DFT results

pyrochlore Gd2Sn2O7, shear strain of +5.4% between the [110] and [001] directions by GGA-PBEsol -> mean distance to the nearest neighbour 2.106 Å, shortest distance from O to its first shell of neighbours 2.029 Å, longest distance from O to its first shell of neighbours 2.293 Å
ordered Ba0.5Sr0.5Cd (R3m), at the lattice parameters of BaSrZn2 by r²SCAN -> mean distance to the nearest neighbour 3.066 Å, mean distance from the Cd site to its 3 nearest neighbours 2.654 Å
Cs4Pb4I3Cl9 (Pm), +3% (100) biaxial strain, out-of-plane dimension fixed by r²SCAN -> mean distance to the nearest neighbour 3.052 Å, shortest distance from Pb to its first shell of neighbours 2.717 Å, longest distance from Pb to its first shell of neighbours 3.486 Å
RbK3Ga4H4 (Pm) by r²SCAN (remark: doubtful) -> mean distance to the nearest neighbour 2.058 Å
Rb2CaMgSb2 (P-4m2), [001] axis strained by +1%, remaining dimensions unchanged by HSE -> mean distance to the nearest neighbour 3.340 Å, shortest distance from Mg to its first shell of neighbours 3.069 Å, longest distance from Mg to its first shell of neighbours 3.069 Å
SrTlO6I (P312), [1-100] axis strained by -3%, remaining dimensions unchanged by HSE -> mean distance to the nearest neighbour 1.975 Å, shortest distance from I to its first shell of neighbours 1.863 Å, longest distance from I to its first shell of neighbours 1.872 Å
Ru2CoSi (F-43m), at the lattice parameters of Fe2CoSi by r²SCAN -> mean distance to the nearest neighbour 2.410 Å, mean distance from the Ru site to its 8 nearest neighbours 2.410 Å
Au6Ag5 (Immm), at the lattice parameters of Au6Cu5 by r²SCAN -> mean distance to the nearest neighbour 2.646 Å, mean distance from the Ag site to its first shell of neighbours 2.733 Å
NdMgPO (R-3m), +1.6% (11-20) biaxial strain, out-of-plane dimension fixed by GGA-PBEsol -> mean distance to the nearest neighbour 2.396 Å, shortest distance from Mg to its first shell of neighbours 2.493 Å, longest distance from Mg to its first shell of neighbours 3.035 Å
CaMnPH (P63mc), on the lattice of CaZnPH by GGA-PBEsol -> mean distance to the nearest neighbour 2.048 Å, mean distance from the Mn site to its first shell of neighbours 1.722 Å
LiSmPd2P2 (P-3m1), [1-100] axis strained by +2.4%, remaining dimensions unchanged by GGA-PBEsol -> mean distance to the nearest neighbour 2.549 Å, shortest distance from Pd to its first shell of neighbours 2.426 Å, longest distance from Pd to its first shell of neighbours 2.636 Å
Pb2SnHgS4 (P2/m), at the lattice parameters of Pb2SnHgSe4 by r²SCAN -> mean distance to the nearest neighbour 2.968 Å, mean distance from the S site to its 6 nearest neighbours 3.016 Å
hexagonal close-packed Al, shear strain of +5.4% between the [0001] and [11-20] directions by r²SCAN -> mean distance to the nearest neighbour 2.775 Å, shortest distance from Al to its first shell of neighbours 2.775 Å, longest distance from Al to its first shell of neighbours 2.899 Å
Nb2Pt2Se5Te3 (P3m1), at the lattice parameters of Ti2Pt2Se5Te3 by rev-vdW-DF2 -> mean distance to the nearest neighbour 2.638 Å, mean distance from the Nb site to its 6 nearest neighbours 2.707 Å
Mn2CdGa (P4/mmm) by GGA-PBEsol -> mean distance to the nearest neighbour 2.714 Å, lattice constant a 3.948 Å, lattice constant c 3.724 Å, mean distance from the Cd site to its 12 nearest neighbours 2.740 Å
CdCr2VO6 (R3), +3% uniaxial strain along [11-20] by r²SCAN (remark: doubtful: the cells may differ in a second way, such as a distortion that only some of them made, so their differences needn't come from the stated change) -> mean distance to the nearest neighbour 1.954 Å, shortest distance from O to its first shell of neighbours 1.829 Å
W3Pb (Pm-3n), at the lattice parameters of W3Ge by r²SCAN -> mean distance to the nearest neighbour 2.558 Å, mean distance from the Pb site to its 12 nearest neighbours 2.778 Å
Ni2Co3In3 (P-62m), on the lattice of Pd2Co3In3 by r²SCAN -> mean distance to the nearest neighbour 2.599 Å, mean distance from the Ni site to its 9 nearest neighbours 2.692 Å
Pt6Ag2Zn (Fmmm), +3.6% (001) biaxial strain, out-of-plane dimension fixed by r²SCAN -> mean distance to the nearest neighbour 2.815 Å, shortest distance from Ag to its first shell of neighbours 2.843 Å, longest distance from Ag to its first shell of neighbours 2.918 Å
Ba2Ag2ZnO2Te2 (I4/mmm), on the lattice of Ba2Ag2ZnO2Se2 by HSE -> mean distance to the nearest neighbour 2.551 Å, mean distance from the Te site to its 4 nearest neighbours 2.804 Å
RbScSSe (R3m), at the lattice parameters of KScSSe by HSE -> mean distance to the nearest neighbour 2.781 Å, mean distance from the Rb site to its 6 nearest neighbours 3.233 Å
Ti3Se4 (C2/m), shear strain of +2.4% between the [010] and [001] directions by GGA-PBEsol -> mean distance to the nearest neighbour 2.536 Å, shortest distance from Se to its first shell of neighbours 2.515 Å, longest distance from Se to its first shell of neighbours 2.717 Å
Ca2NbO4 (I4/mmm), at the lattice parameters of Sr2NbO4 by r²SCAN -> mean distance to the nearest neighbour 2.126 Å, mean distance from the Ca site to its 9 nearest neighbours 2.752 Å
InAl3BAs5 (R3m), shear strain of +2.25% between the [11-20] and [1-100] directions by r²SCAN -> mean distance to the nearest neighbour 2.362 Å, shortest distance from As to its first shell of neighbours 2.079 Å, longest distance from As to its first shell of neighbours 2.616 Å